Computed values

crystal  symmetry  method  volume [Å³/atom]
BaAg2NbS4  I222  r2SCAN  24.8